formula & space group & theory & electronic density of states at the Fermi level N(E$_F$) [per eV per atom] \\
\hline
Sr2Au & Pnma & DFT-r2SCAN & 0.80 \\